{"compound": "monoclinic MgCd2STe2", "space_group": "Cm, #8", "method": "DFT (r2SCAN)", "cell parameter a [Å]": 14.71, "unit-cell edge length b [Å]": 4.459, "cell parameter along the c axis [Å]": 6.245, "theoretical density [g/cm^3]": 4.792, "average nearest-neighbor distance [Å]": 2.603, "β (conventional cell) [degrees]": 114.9}
{"compound": "rhombohedral BeCdZn2S4", "space_group": "R3m, #160", "system": "-1.5% biaxial strain in the (0001) plane", "method": "DSH", "computed smallest direct gap [eV]": 3.280}
{"compound": "monoclinic ZrTaSi2", "space_group": "P21/m, #11", "method": "DFT (PBEsol)", "D(E) averaged from about 0.2 eV below to about 0.2 eV above EF [states/eV per atom]": 0.442, "Hill-averaged shear modulus GH [GPa]": 101.4, "Young's modulus (Voigt–Reuss–Hill average) [GPa]": 255.9, "Poisson's ratio (Voigt–Reuss–Hill average)": 0.263, "polycrystalline longitudinal sound velocity [km/s]": 6.085, "polycrystalline shear wave velocity [km/s]": 3.453}
{"compound": "CdZnHg2STe3", "space_group": "Amm2", "method": "Stillinger-Weber (force field)", "V/N [Å3/atom]": 30.0}
{"compound": "ScPdCuSn", "space_group": "F-43m", "method": "optB86b-vdW", "computed E_gap [eV]": 0.00}
{"compound": "In5Ga2P3As4", "space_group": "R3m", "method": "hybrid DFT (HSE06)", "CBM effective mass [mₑ]": 0.05}
{"compound": "hexagonal TiAgIn", "space_group": "P63/mmc, #194", "method": "PET-OMat-S (machine-learned potential)", "formation energy [eV atom⁻¹]": -0.03}
{"compound": "trigonal BaPb2S3", "space_group": "P-3m1, #164", "method": "PET-OMat-S (machine-learned potential)", "formation energy [eV atom⁻¹]": -1.05}
{"compound": "monoclinic Na2LiN9", "space_group": "C2/m, #12", "method": "SevenNet-l3i5 (machine-learned potential)", "bulk modulus K [GPa]": 30}
{"compound": "monoclinic Y4Zr3TaAs4", "space_group": "C2/m, #12", "method": "DFT (PBEsol)", "bulk modulus K [GPa]": 106}
{"compound": "NbMo2Cu", "space_group": "P4/mmm", "method": "DFT (LDA)", "D(E) averaged from about 0.2 eV below to about 0.2 eV above EF [states/eV per atom]": 0.728, "avg. Fermi velocity vF [10⁵ m/s]": 5.319}
{"compound": "MoAlB MAB phase", "method": "hybrid DFT (HSE06)", "D(E) averaged from about 0.2 eV below to about 0.2 eV above EF [states/eV per atom]": 0.163}
{"compound": "monoclinic ordered Cd0.25Zn0.75WO4", "space_group": "P2, #3", "system": "+1% biaxial strain in the (100) plane", "method": "DFT (r2SCAN)", "(100) out-of-plane strain [%]": -0.828}
{"compound": "LaPt2Ge2", "space_group": "I4/mmm", "method": "rev-vdW-DF2", "D(E) averaged from about 0.2 eV below to about 0.2 eV above EF [states/eV per atom]": 0.609}
{"compound": "rhombohedral ordered Hg0.4Zn0.6S0.4Se0.6", "space_group": "R3m, #160", "method": "DFT (PBEsol)", "formation energy [eV atom⁻¹]": -0.48}
{"compound": "tetragonal Ag2MgGeTe4", "space_group": "I-42m, #121", "system": "on the lattice of K2MgGeTe4", "method": "DFT (r2SCAN)", "lowest zone-center optical phonon frequency (negative if imaginary) [cm⁻¹]": -72.16}